DFT results

| Crystal | Symmetry | Case | Functional | Formation energy E_f [eV] |
|---|---|---|---|---|
| ordered MgS0.5Te0.5 | P3m1 | neutral tellurium-site vacancy (VTe), 36-atom cell, from the pure elements | PBEsol | 2.5 |